{"formula": "Ti₄HfC₂N₃", "sg": "R3m", "case": "point defect Sn_Ti (site 3 of 4), 1 out of 16", "xc": "r²SCAN", "a-axis length [angstrom]": 3.084, "c-axis lattice parameter [angstrom]": 37.72, "average distance from the dopant site to its 6 nearest neighbors [angstrom]": 2.212, "volumetric strain based on volume per atom [%]": 1.508}
{"formula": "6H-FeBaO₃", "sg": "P6₃/mmc", "case": "point defect Rh_Fe (site 1 of 2), 1 out of 6", "xc": "r²SCAN", "a-axis length [angstrom]": 5.656, "c-axis lattice parameter [angstrom]": 13.75, "average distance from the dopant site to its 6 nearest neighbors [angstrom]": 2.041, "volumetric strain based on volume per atom [%]": 1.737}
{"formula": "Ca3ScAu4", "sg": "P4/mmm", "case": "Zn substituting for Au (14-fold site), 1 in 16", "xc": "r²SCAN", "remark": "doubtful: the k-mesh, or the interpolation on it, may be too coarse", "a-axis length [angstrom]": 3.536, "c-axis lattice parameter [angstrom]": 14.31}
{"formula": "Fe4Pt5Ni", "sg": "P4/mmm", "case": "Mn substituting for Pt (site 3 of 3), 20% Mn", "xc": "r²SCAN", "a-axis length [angstrom]": 2.727, "c-axis lattice parameter [angstrom]": 18.35, "average distance from the dopant site to its 12 nearest neighbors [angstrom]": 2.676, "volumetric strain based on volume per atom [%]": -0.753}
{"formula": "Ta₂ZrBa₃O₉", "sg": "P4/mmm", "case": "point defect Cl_O (site 2 of 4), 1 out of 18", "xc": "r²SCAN", "a-axis length [angstrom]": 4.137, "c-axis lattice parameter [angstrom]": 12.79, "average distance from the dopant site to its 2 nearest neighbors [angstrom]": 2.453, "volumetric strain based on volume per atom [%]": 3.595}
{"formula": "Cs2NbSBr5", "sg": "I4mm", "xc": "r²SCAN", "a-axis length [angstrom]": 7.567, "c-axis lattice parameter [angstrom]": 11.07}
{"formula": "FePt3", "sg": "P4/mmm", "case": "W substituting for Fe, 1 in 8", "xc": "r²SCAN", "a-axis length [angstrom]": 3.899, "c-axis lattice parameter [angstrom]": 3.878, "average distance from the dopant site to its 12 nearest neighbors [angstrom]": 2.739, "volumetric strain based on volume per atom [%]": 0.598}
{"formula": "ordered Mg₀.₂₅Hg₀.₇₅S₀.₇₅Se₀.₂₅", "sg": "R3m", "xc": "r²SCAN", "a-axis length [angstrom]": 4.192, "c-axis lattice parameter [angstrom]": 41.01}
{"formula": "Pd₃Zr₂Te₁₀", "sg": "P-1", "xc": "rVV10", "a-axis length [angstrom]": 4.060, "cell length b [angstrom]": 9.042, "c-axis lattice parameter [angstrom]": 12.30}
{"formula": "YbNiSb", "sg": "F-43m", "case": "Al substituting for Ni, 1 in 8", "xc": "PBEsol", "a-axis length [angstrom]": 6.305, "average distance from the dopant site to its 8 nearest neighbors [angstrom]": 2.836, "volumetric strain based on volume per atom [%]": 2.093}
{"formula": "Sn3GeTe4", "sg": "P4/mmm", "xc": "r²SCAN", "a-axis length [angstrom]": 4.443, "c-axis lattice parameter [angstrom]": 12.51, "mass per unit volume [g/cm3]": 6.313, "average nearest-neighbour interatomic distance [angstrom]": 3.078, "average bond length from Te to its 6 closest atoms [angstrom]": 3.138}
{"formula": "Sn₉La₂Mg", "sg": "P4/mmm", "case": "point defect As_Sn (site 3 of 4), 1 out of 18", "xc": "r²SCAN", "a-axis length [angstrom]": 4.719, "c-axis lattice parameter [angstrom]": 14.36, "average distance from the dopant site to its 12 nearest neighbors [angstrom]": 3.381, "volumetric strain based on volume per atom [%]": -1.129}
{"formula": "platinum pernitride", "sg": "Pa-3", "case": "point defect Pb_Pt, 1 out of 16", "xc": "r²SCAN", "a-axis length [angstrom]": 4.854, "average distance from the dopant site to its 6 nearest neighbors [angstrom]": 2.221, "volumetric strain based on volume per atom [%]": 2.103}
{"formula": "IrKCs₂O₆", "sg": "Fm-3m", "case": "point defect F_O, 1 out of 24", "xc": "r²SCAN", "a-axis length [angstrom]": 9.016, "mean dopant–nearest-neighbour distance [angstrom]": 2.171, "volumetric strain based on volume per atom [%]": 0.949}
{"formula": "ordered Sr₀.₅Ca₀.₅Pd₂Sn", "sg": "P-6m2", "xc": "r²SCAN", "a-axis length [angstrom]": 4.593, "c-axis lattice parameter [angstrom]": 9.792}